Calculated properties

Task: estimate the r²SCAN result for Li13Ni6Ge5O21F3 (Cm).
Answer: decomposition energy ΔE_d (compound minus competing phases) 17 meV per atom

Task: estimate the r²SCAN result for orthorhombic La₃CoO (Pnma, #62).
Answer: decomposition energy ΔE_d (compound minus competing phases) 38 meV per atom and electronic density of states at the Fermi level N(E_F) 0.49 per eV per atom